* tetragonal ZrHfO4 in I4_1/a: r2SCAN meta-GGA bulk elastic modulus 197 GPa
* monoclinic As4Se4Br3Cl in Cm: PET-MAD-S 1.6+D3(BJ) (machine-learned potential) bulk elastic modulus 26 GPa